amorphous indium zinc oxide (In:Zn = 2:1 in atomic ratio) with interstitial oxygen was studied in HSE06 (relaxed in HSE06) (remark: a learned potential made the glass; not checked against measurements, and a related check on crystals missed), where its standard deviation over sites of the effective correlation energy U equals 0.32 eV.
substitutional N at the O site in amorphous Ga2O3 was studied in DFT (r2SCAN) (remark: a learned potential made the glass; not checked against measurements, and a related check on crystals missed; a single hole may be bound too weakly), where its standard deviation over sites of the effective correlation energy U equals 0.58 eV.
N on O's site in amorphous In-Ga-Zn oxide (In:Ga:Zn = 3:1:2) was studied in DD-PBE0 (remark: a learned potential made the glass; not checked against measurements, and a related check on crystals missed; a single hole may be bound too weakly), where its standard deviation over sites of the effective correlation energy U equals 0.94 eV.
Within HSE06 (relaxed in HSE06), O interstitial in low-density amorphous InGaZnO4 (5.24 g/cm³) (remark: a learned potential made the glass; not checked against measurements, and a related check on crystals missed) is found to have a standard deviation over sites of the effective correlation energy U of 0.37 eV.
Within DD-PBE0, one N atom replacing one O atom in amorphous In-Ga-Zn oxide (In:Ga:Zn atomic ratio 1:2:1) (remark: a learned potential made the glass; not checked against measurements, and a related check on crystals missed; a single hole may be bound too weakly) is found to have a standard deviation over sites of the effective correlation energy U of 0.85 eV.
one N atom replacing one O atom in amorphous In-Ga-Zn oxide (In:Ga:Zn atomic ratio 10:1:1) was studied in DD-PBE0 (remark: a learned potential made the glass; not checked against measurements, and a related check on crystals missed; a single hole may be bound too weakly), where its standard deviation over sites of the effective correlation energy U equals 0.56 eV.
Within hybrid DFT (HSE06), one N atom replacing one O atom in amorphous In-Ga-Zn oxide (In:Ga:Zn atomic ratio 2:2:1) (remark: a learned potential made the glass; not checked against measurements, and a related check on crystals missed; a single hole may be bound too weakly) is found to have a standard deviation over sites of the effective correlation energy U of 0.61 eV.
Within HSE06 (relaxed in HSE06), interstitial O in amorphous In-Ga-Zn oxide (In:Ga:Zn = 1:3:2) (remark: a learned potential made the glass; not checked against measurements, and a related check on crystals missed) is found to have a standard deviation over sites of the effective correlation energy U of 0.29 eV.
nitrogen substituting for oxygen in amorphous indium gallium oxide with In:Ga = 1:1 was studied in HISS (remark: a learned potential made the glass; not checked against measurements, and a related check on crystals missed; a single hole may be bound too weakly), where its standard deviation over sites of the effective correlation energy U equals 0.70 eV.
Within HSE06 (relaxed in HSE06), amorphous gallium zinc oxide (Ga:Zn = 1:5 in atomic ratio) with interstitial oxygen (remark: a learned potential made the glass; not checked against measurements, and a related check on crystals missed) is found to have a standard deviation over sites of the effective correlation energy U of 0.48 eV.
Within HSE06 (relaxed in HSE06), O interstitial in 2:1:3 (In:Ga:Zn) amorphous In-Ga-Zn oxide (remark: a learned potential made the glass; not checked against measurements, and a related check on crystals missed) is found to have a standard deviation over sites of the effective correlation energy U of 0.34 eV.
one N atom replacing one O atom in amorphous In-Ga-Zn oxide (In:Ga:Zn atomic ratio 3:1:1) was studied in HISS (remark: a learned potential made the glass; not checked against measurements, and a related check on crystals missed; a single hole may be bound too weakly), where its standard deviation over sites of the effective correlation energy U equals 0.54 eV.